Computed values

- TaLiO₂ (P6₃/mmc, no. 194), compare: mixture: BEEF-vdW against the same mixture BEEF-vdW energy relative to the mixture of competing phases 20 meV per atom